gaseous AsF2Br, name: bromodifluoroarsine
functional: ωB97M-V//ωB97X-D3(BJ)
change in the cation's energy on relaxing from the neutral's geometry: -0.15 eV